Calculated properties

Co2AlSi2 (P-3m1) by MACE-MPA-0 (machine-learned potential) => formation energy -0.54 eV/atom
Cd2 S3 Sn2 Te1 (Pmmm, orthorhombic) by DFT-r2SCAN => formation energy -0.45 eV/atom
Hf1 Nb1 O4 (R-3m, rhombohedral) by DFT-r2SCAN (remark: doubtful: it includes the strain energy of another functional's geometry) => formation energy -3.10 eV/atom
C1 Fe1 Sb1 Te1 (Pmn21, orthorhombic) by DFT-r2SCAN (remark: doubtful: it includes the strain energy of another functional's geometry) => formation energy 0.74 eV/atom
Pt1 Sn1 Y1 (F-43m, cubic) by SCAN (remark: doubtful: it includes the strain energy of another functional's geometry) => formation energy -1.28 eV/atom
Ga2 In1 O6 Y1 (P-3m1, trigonal) by DFT-r2SCAN => formation energy -2.46 eV/atom
Al1 Co1 Ga1 Pd1 (P4mm, tetragonal) by DFT-PBEsol => formation energy -0.60 eV/atom
As1 In4 P2 Sb1 (R3m, rhombohedral) by PET-OMat-S (machine-learned potential) => formation energy -0.16 eV/atom